First-principles data

Formula; Space group; System; experimental value; Method; Remark; Result
Cu2Nb; P6_3/mmc; Cu_Nb^{×}, 36 atoms per supercell; -; r2SCAN meta-GGA; -; density of states N(E) averaged over approximately EF ± 0.4 eV 0.972 states/eV per atom
KTe3O6F; R-3; v_K^{×}, 44 atoms per supercell; -; BEEF-vdW; doubtful: the moment doesn't fit the electron count, so bands are partly filled on this k-mesh; "total spin magnetic moment of the cell 0.530 Bohr magnetons; largest atomic spin magnetic moment 0.015 Bohr magnetons"
Ag4Pt5Ti3; Cm; -; -; r²SCAN-L; -; density of states N(E) averaged over approximately EF ± 0.4 eV 0.776 states/eV per atom
2H-CuAlO2; P63/mmc; Mn substituting for Cu, 1 in 8; -; HSE06 hybrid DFT; -; substitution energy E_sub -0.08 eV
RbScIn2Cl6; R3; neutral Cl interstitial, 30-atom cell; -; WC; doubtful; "total spin magnetic moment of the cell 0.069 Bohr magnetons; largest atomic spin magnetic moment 0.023 Bohr magnetons"
In3Se2S2; C2/m; (110) face, slab thickness = 14.8 Å; -; GGA-PBEsol; -; EA 4.99 eV
Al2PtCo3Ir2; Pmmm; -; -; HSE06 hybrid DFT; -; net spin moment 0.85 μ_B/atom
AcBr2I; Cmcm; (001) surface, 9.5 Å film; -; HISS; -; calculated E_gap 4.68 eV
Zn2NiFe; P4/mmm; (110) face, slab thickness = 3.7 Å; -; r²SCAN+rVV10; -; net spin moment 0.65 μ_B/atom
rhombohedral Al4C3; -; Rh_Al (4-fold site), 1 of 28 replaced; undoped Al4C3 (R-3m): band gap = 2.0 eV (approximate value); HSE03; -; "calculated width of the largest electronic gap close to EF 1.283 eV; calculated E_LUMO − E_HOMO 1.283 eV"
Cd4Zn4S3Se5; P3m1; -; -; GGA-PBEsol; -; enthalpy of formation -0.63 eV atom⁻¹
W2B; I4/mcm; Y substituting for W, 1 in 16; -; r²SCAN+SOC; -; substitution energy E_sub 2.01 eV
MoTa5; C2/m; (100) face, slab thickness = 9.8 Å; -; r2SCAN meta-GGA; -; density of states N(E) averaged over approximately EF ± 0.2 eV 0.892 states/eV per atom
AlCr3Zn2Se8; R-3m; Zn_Cr^{×}, 28 atoms per supercell; -; PBEsol+DMFT; -; "maximum long-time d-shell magnetic moment in the paramagnetic phase 3.246 Bohr magnetons; max. instantaneous d moment 3.447 Bohr magnetons"
PbTe3; P4/nmm; P_Te (next to 6 Te), 1 of 24 replaced; -; r²SCAN+rVV10+SOC; doubtful; density of states N(E) averaged over approximately EF ± 0.4 eV 0.420 states/eV per atom
SnPd6Mg5; P2/m; Li_Pd (next to 7 Mg, 6 Pd and 1 Sn), 1 of 12 replaced; -; r2SCAN meta-GGA; -; "a-axis length 4.531 angstrom; unit-cell parameter b 6.333 angstrom; c lattice constant 7.143 angstrom; ⟨dNN⟩ (dopant site, 14-fold coordination) 2.958 angstrom; per-atom volume change ΔV/V0 0.844 %"
MgZrGa2; P4/mmm; -; -; HSE12s; -; density of states N(E) averaged over approximately EF ± 0.4 eV 0.271 states/eV per atom
Au2PtMg3; P4/mmm; (101) face, slab thickness = 9.1 Å; -; HSE06 hybrid DFT; -; density of states N(E) averaged over approximately EF ± 0.2 eV 0.308 states/eV per atom
TiCdCs2O4; I-4; -; -; HSE06+BSE; -; "binding energy Eb of the lowest-energy direct exciton 0.790 eV; lowest bright exciton energy 4.084 eV; strong optical absorption onset E_onset at 10 μm⁻¹ 3.964 eV; power reflection coefficient at 589 nm 10.30 %; 589 nm refractive index 1.945"
CrMo2W; F-43m; (110) face, slab thickness = 4.3 Å; -; MACE-MPA-0 (machine-learned potential); -; E_surf 2.60 J/m^2
Ni7V; Fm-3m; Va_Ni^{×} (next to 12 Ni), 32 atoms per supercell; -; r2SCAN meta-GGA; doubtful; "avg. 1NN radial relaxation around the defect (+ outward, − inward) -0.027 angstrom; maximum host-atom displacement 0.027 angstrom"
TiVRhGa; F-43m; (110) surface, 8.6 Å film; -; HSE06 hybrid DFT; -; largest atomic spin magnetic moment 2.532 Bohr magnetons
Ga4Mn5V; P4/mmm; (110) face, slab thickness = 8.0 Å; -; GGA-PBEsol; doubtful; net spin moment 1.09 μ_B/atom
MgPd5Ag4; P4/mmm; (110) surface, 6.7 Å film; -; HISS; doubtful: the cells may differ in a second way, such as a distortion that only some of them made, so their differences needn't come from the stated change; density of states N(E) averaged over approximately EF ± 0.2 eV 0.165 states/eV per atom